Computed values

According to PBE+D3(BJ), Re1 S4 Ta1 [Pm, no. 6] (remark: without LO-TO splitting) has a highest phonon wavenumber at q = 0 (without LO–TO splitting) of 421 cm⁻¹.